Computed values

bare a-Al2O3, one impact of a neutral 15 eV Ar atom, incident along the normal, aimed at a point 0.1 Å from the middle of the widest gap between the top atoms, on a line that passes 0.60 Å from O 1.6 Å below the top and 1.78 Å from Al 1.7 Å below the top, slab at 0 K by r2SCAN molecular dynamics (remark: not checked against measurements; one trajectory, not a mean; a learned potential made the glass) -> kinetic energy E_k of Ar after scattering from the surface 2.54 eV, Ar energy retention on reflection 17.0 %, outgoing angle of the reflected argon atom with respect to the surface normal 9 deg, deflection angle of the reflected Ar from its incoming direction 171 deg